Calculated properties

Formula	Space group	System	Theory	Remark	Result
amorphous In-Zn oxide (In:Zn = 1:1)	-	O atom (bonded to 3 In; 2.49 Å from the defect) at an O vacancy (charge +2; the missing O was bonded to 4 In; nearest metals In at 2.3 Å, In at 2.5 Å, In at 2.7 Å, In at 2.8 Å and Zn at 3.1 Å)	r2SCAN	not checked against measurements; a learned potential made the glass; includes a lasting rearrangement of the glass; without the cell's charged background, about 0.2 eV higher per unit of positive charge; with the core hole its sign may differ	O 1s binding energy shift without final-state effects, relative to the O average in the defect-free film 0.04 eV; initial-state O 1s core-level shift (CLS) from the same atom's binding energy in the pristine structure -0.16 eV
4H-SiC	-	substitutional molybdenum on the silicon site, polytype: 4H, site: Si (k), charge: -1, electron spin: 3/2, symmetry: ~Cs	DD-PBE0 on HSE06 geometries	-	spin population summed over all C atoms 0.51 electrons; spin population summed over all Mo atoms 1.87 electrons; spin population summed over all Si atoms 0.62 electrons
(111)-oriented polar orthorhombic Hf₀.₅Zr₀.₅O₂ (space group Pca2_1) between short-circuited (0001)-oriented ruthenium electrodes	-	6 cation planes thick, ordered alloy, hcp Ru strained to fit the film, abrupt single-domain model, polarization counted from cubic fluorite, with Zr in place of all the outermost cations at its top interface, polarized toward the top interface	r2SCAN+rVV10	not checked against measurements	change in the top electron barrier on going from the stoichiometric to the off-stoichiometric interface 0.07 eV
quartz (SiO₂)	P3₂21, no. 154	magnesium-fluorine pair (Mg_Si–F_O), spin state with total moment 1 μB for defect charge +2 and 0 μB for defect charge +1	DD-r2SCAN	it has rearranged away from the named sites; such values missed their lab check	Eem^vert (e⁻ capture, initial q = +2) 6.53 eV; vertical optical transition energy for electron ionization at q = +1 9.95 eV; vertical emission energy for recombination of a valence band hole with the defect in charge state +1 0.63 eV; vertical optical transition energy for hole ionization at q = +2 4.05 eV
hexagonal Ti₂AlC	P6₃/mmc, no. 194	substitutional antimony on the titanium site	RPBE on r2SCAN geometries	not checked against measurements	dissolution energy of Sb with elemental bulk Sb and Ti as reference states 4.14 eV
the aqueous cleavage of the Si-N bond of SiCl(OH)2-NHSiH3 (a cluster model of nitride with leftover Cl) by HO2⁻ (keeping its O-O bond)	-	3 further explicit waters, etchant at 1 mol/L, associative path	ωB97M-V/SMD//B3LYP-D4	this method missed its lab check; ωB97M-V's Si-N barriers are far below those from measured etch rates	Gibbs free energy of activation ΔG‡ at 25 °C for the greatest climb from the reactants or any previously reached minimum 64.5 kJ/mol; log10 of the Eyring rate constant per bond (s⁻¹) at 25 °C and 1 M etchant 1.5; log10 k_Eyring (second order, per bond, k in L mol⁻¹ s⁻¹, dilute limit, 25 °C) 7.9
monoclinic HfO₂	-	niobium-aluminum pair (Nb_Hf–Al_Hf), most stable configuration of each charge state	r2SCAN	the pair may not be bound; the supercell may bias an open shell's anisotropy; not checked against measurements	lowest principal value of the elastic dipole tensor for q = -2, EF = E_VBM (positive = expansive) -14.4 eV; intermediate principal value of the force dipole tensor (elastic dipole, positive for dilation of the crystal) in the -2 charge state, EF at the valence band top -0.6 eV; most positive principal value of the elastic dipole tensor for charge state -2, Fermi level pinned at the VBM (positive for an expansive defect) 3.9 eV
Si0.5Ge0.5(100)-(2×1), with one H on each dimer atom, after adsorbing 19.6 O per nm²	-	removal of one surface atom as GeH2(g), 1.23 nm² cell	r2SCAN+rVV10	not checked against measurements; a rebuilt layer, which a real surface needn't reach; an upper bound; one random arrangement of the alloy	removal energy at the easiest site found, with any ligands taken from the surface 3.13 eV
sapphire (Al₂O₃)	-	hydrogen-calcium pair (Hᵢ–Ca_Al), charge +1, spin 1/2, about C1 symmetry, nucleus: Al with 6 O at 1.79 to 2.24 Å, 2.24 Å from the atom with the most spin	HSE06	the isotropic part lacks core polarization	smallest-magnitude principal component of A(²⁷Al) -20.3 MHz; intermediate-magnitude principal component of A(²⁷Al) -21.3 MHz; largest-magnitude principal value of the ²⁷Al hyperfine tensor -21.8 MHz
HfZrO4	Pc	vacancy of O next to a vacancy of O, on the O site with 2 Hf + 2 Zr neighbours at a mean 2.19 Å and the O site with 2 Hf + 2 Zr neighbours at a mean 2.19 Å, net spin 0 μB at charge 0 and 1 μB at charge -1, in a metastable form at charge 0	r2SCAN	one charge is never the lowest (negative U); the host also self-traps holes; such energies were too low in their lab check	vertical emission energy for recombination of a valence band hole with the defect in charge state -1 3.44 eV
zinc-blende GaP	F-43m, no. 216	substitutional cerium on the gallium site	DD-RSH-CAM	-	d_min(Ce–P), q = +1 2.68 angstrom; magnitude of the Ce displacement from its lattice site for defect charge +1 0.88 angstrom; d_min(Ce–P), q = 0 2.64 angstrom; magnitude of the Ce displacement from its lattice site for defect charge 0 0.99 angstrom
oxygen vacancy near the a-HfO₂/a-Al₂O₃ interface	-	4.1 Å deep in the a-Al₂O₃ layer measured from interface 1, bonded to 3 Al	HSE06	one site in one model	total spin moment in charge state +1 1 Bohr magnetons; shortest distance between Al atoms on opposite sides of the vacancy, charge state +1 2.94 angstrom; highest Hirshfeld atomic spin density, on Al, q = +1 0.30 Bohr magnetons
Ag/W(110) (single adatom, 1.5% biaxial compression)	-	-	transition-state theory on RPBE with r2SCAN+rVV10's prefactor	not checked against measurements; only a scale, as the barrier is under 3 kT	k_hop per path along the easiest direction (T = 400 °C) 4e+10 s⁻¹
hydroxylated rutile SnO₂(110), 4.7 OH_t and 4.7 OH_b per nm²	-	S atom (in CH3O3S; bonded to 3 O and C; accepting an H bond from O) of the adsorbed product of the step OH* + MeSO3H → O3SMe* + H2O, adsorbed at a surface density of 0.78 × 10¹⁴ per cm²	PBEsol ΔSCF on r2SCAN+rVV10 geometries	its lab check passed, but had no case like this; the product may have lower forms	EB(S 2p3/2) (adsorbate-free surface E_vac = 0, calibrated to one experimental line) 173.10 eV
outdiffusion of hydrogen at the ZrSi₂(021) surface with Si termination	-	axes c < a < b, the most weakly bound atom of an adsorbed layer of 9.8 H atoms/nm² (6 per cell), with the others left on the surface, from its most stable site up to 2.58 Å deep to that on the surface	RPBE on rescaled rev-vdW-DF2 geometries	not checked against measurements	overall ΔE‡ (no ZPE correction) 0.21 eV
AlN(10-10), with one NH2 on each top Al and one H on each top N	-	reaction N-H* + SiH3(NiPr2) → N-SiH3* + HNiPr2 (first ligand exchange), 0.93 nm² cell	HSE06-D3(BJ)//r2SCAN+rVV10	r2SCAN+rVV10 missed its lab check on barriers; a higher saddle may lie on the way	ΔE‡ (largest minimum-to-saddle-point energy rise) 0.78 eV; transition state energy with respect to the isolated reactants 0.19 eV; Ea,rev (largest minimum-to-saddle rise) 0.86 eV
a shorted capacitor of polar (Pca21) ZrO2 (001) between W(110) electrodes	-	8 cation planes thick, bcc W strained to fit the film, abrupt single-domain model, polarization counted from cubic fluorite, with 1/2 H added for each outermost cation at its top interface, polarized toward the top interface	PBEsol on r2SCAN+rVV10 geometries	not checked against measurements	out-of-plane electric field Ez inside the film (negative if antiparallel to P) 0.8 MV/cm
amorphous Al3O3N	-	one Ne atom	rev-vdW-DF2 on r2SCAN+rVV10 geometries	not checked against measurements; a learned potential made the glass	insertion energy at the most favorable site (from the gas phase, negative when bound, median across 5 cells) 0.80 eV
beta-Ga₂O₃	-	vacancy-zirconium pair (V_O–Zr_Ga), Ga site with 6 O neighbours at a mean 2.00 Å and O site with 3 Ga neighbours at a mean 1.87 Å, magnetic moment 0 μ_B at q = +1 and 1 μ_B at q = 0	HSE06	the pair isn't bound at some charges	E(+/0) - E_VBM 4.09 eV; E_CBM - E(+/0) 0.12 eV
SiCl₃N(CH₃)₂* → N(CH₃)₂* + SiCl₃* on the Mo/Si-terminated tetragonal MoSi₂(110) surface	-	-	RPBE//rev-vdW-DF2	only an estimate, as no saddle converged	Ea,app (from the gas-phase reactant) 0.92 eV
amorphous ternary oxide containing indium and gallium in a mole ratio of 1 to 5	-	Ga atom (bonded to 5 O; 2.32 Å from the defect) at an O vacancy (charge +2; the missing O was bonded to 4 Ga; nearest metals Ga at 2.2 Å, Ga at 2.3 Å, Ga at 3.1 Å, Ga at 3.1 Å and Ga at 3.1 Å)	LAK on r2SCAN geometries	such values missed their lab check; a learned potential made the glass; includes a lasting rearrangement of the glass	⁷¹Ga quadrupole coupling constant (C_Q) -20.4 MHz
a Ge dangling bond (backed by three Ge) near the interface of GeO2 on Ge(001)	-	1.5 Å into the Ge from interface 2, total charge 0, reaction: Ge-H + H2O → Ge-OH + H2	r2SCAN	one path at one site in one model; the products have a lower arrangement; not checked against measurements	reverse reaction barrier 1.51 eV; reaction energy 0.35 eV
monoclinic ZrO2	P21/c	N on O's site, on the O site with 3 Zr neighbours at a mean 2.09 Å, net spin 0 μB at charge +5 and 1 μB at charge +4	HSE06	it has rearranged away from the named sites; the host also self-traps holes; such barriers missed their lab check, and real ones can be far lower	classical thermal barrier for hole capture from the 1D configuration-coordinate model, starting charge state +4 0.05 eV; non-radiative hole-capture barrier by Marcus theory, starting from charge state +4 0.05 eV
homogeneous gas-phase protolytic reaction between SiH₃N(CH₃)₂ and HBr producing SiH₂BrN(CH₃)₂ and H₂	-	-	ωB97M-V//ωB97X-D3(BJ)	this method missed its lab check on activation energies	activation enthalpy at 298 K relative to the separated reactants on the singlet surface 102.6 kJ/mol